Calculated properties

AFQMC on the volume (with the RPA's size correction) predicts that Cd2HgMgS4 [I-42m] has a V_0 (AFQMC) of 24.33 Å³/atom, an AFQMC volume correction of -0.6 % and an AFQMC bulk modulus of 64 GPa.
AFQMC on the volume (with the RPA's size correction) gives SnBaF6 [R-3m] a V_0 (AFQMC) of 14.85 Å³/atom, an AFQMC volume correction of 0.1 % and an AFQMC bulk modulus of 56 GPa.